[DFT-r2SCAN] low-density a-InGaZnO₄ (ρ = 5.24 g/cm³), O atom (bonded to 1 In, 1 Ga and 2 Zn at 1.86 to 2.22 Å), defect-free quenched configuration #2 (remark: such values missed their lab check; a learned potential made the glass): C_Q (e²qQ/h) of ¹⁷O = -3.64 MHz, EFG tensor asymmetry = 0.86
[LAK on r2SCAN geometries] amorphous In-Ga-Zn oxide (In:Ga:Zn = 3:2:1), O atom (bonded to 2 In and 1 Zn at 1.90 to 2.08 Å), defect-free, quenched sample 1 (remark: such values missed their lab check; a learned potential made the glass): C_Q (e²qQ/h) of ¹⁷O = 4.21 MHz